Calculated properties

r²SCAN+U run on LiFeGeO4 in Pc finished: G = 28 GPa, modulus of elasticity in tension = 71 GPa
r²SCAN+U run on Ni7Fe22O40 in C2 finished: G = 73 GPa, modulus of elasticity in tension = 195 GPa